Calculated properties

r²SCAN run on hexagonal W2AlN in P6_3/mmc, neutral V_{Al}, 32 atoms per supercell finished: electronic density of states near the Fermi level (within about 0.4 eV) = 0.480 states/eV per atom
GFN1-xTB (tight binding) run on orthorhombic silicon carbide in Pmm2, H_{C} (next to 4 C), doped at 1 in 16, biaxially strained by +2.4% in the (010) plane finished: electronic density of states near the Fermi level (within about 0.4 eV) = 0.277 states/eV per atom
r²SCAN run on MgZn3 in P63/mmc finished: electronic density of states near the Fermi level (within about 0.4 eV) = 0.234 states/eV per atom
GGA-PBEsol run on tetragonal YNi2Si2 in I4/mmm, Sb_{Si}, site fraction 1/10 finished: electronic density of states near the Fermi level (within about 0.4 eV) = 0.552 states/eV per atom